Simulation summary

hydroxylated monoclinic HfO2(001), with 7.6 bridging OH per nm², then modified (OH replaced by Br: 3.8 per nm²), recoil ejection of Br from the surface, 1.06 nm² slab at 0 K, Br launched at 6.37 eV along the outward normal from 0.87 Å below the top atom, 2 bonds to substrate Hf, single run; r²SCAN molecular dynamics (remark: the fragment may still share charge with the slab where its flight was stopped); Br rise (t = 13.3 fs) 0.51 Å; Br rise (t = 28.3 fs) 1.04 Å; Br rise (t = 43.3 fs) 1.51 Å; Br rise (t = 61.3 fs) 2.00 Å; Br rise (t = 82.3 fs) 2.50 Å; Br rise (t = 106.3 fs) 3.00 Å
initially bare Cu(110), then modified (added Br: 8.4 per nm²), recoil ejection of Br from the surface, kick along the outward normal to the Br atom, which has 2 Br-Cu bonds to the surface and is outermost, 0.72 nm² cell at 0 K, one trajectory after a recoil of 3.423 eV; r²SCAN molecular dynamics (remark: may be off, as the trajectory didn't conserve energy well); Br rise (t = 21.04 fs) 0.59 Å; Br rise (t = 38.76 fs) 1.03 Å; Br rise (t = 63.13 fs) 1.56 Å; Br rise (t = 86.88 fs) 2.01 Å; Br rise (t = 120.6 fs) 2.54 Å; Br rise (t = 156.47 fs) 3.01 Å